Computed values

PBEsol ΔSCF on r²SCAN+rVV10 geometries predicts that a C atom (in C5H8O2; bonded to 3 H and C; one of 2 alike) of reacted acetylacetone (enol) (turned into C6H11O2 (with CH3 from the slab, on Si)) on (101) surface of α-cristobalite SiO2 with Si-CH3 groups at a coverage of 4.9 nm⁻² (coverage = 0.61/nm2) (remark: not checked against measurements; other products may be lower) has a C 1s CLS (zero at C attached to 3 H and C in gas-phase acacH, with a heavy-atom bond length of 1.49 Å) of -1.75 eV.